Computed values

With MACE-MPA-0 (machine-learned potential), we obtain for a neutral vacant selenium site (site 4 of 8) in monoclinic Hf1 Se8 Ta1 Ti2 (Cm) (36 atoms per supercell, pure elements as reference) (remark: doubtful: it includes the strain energy of another functional's geometry) an E_f of 1.9 eV.
Calculations on a neutral Te vacancy (site 3 of 3) in Hf2Zr2S5Te3 (P1) (24-atom cell, from the pure elements) with r²SCAN+D3(BJ) yield an E_f of 3.2 eV.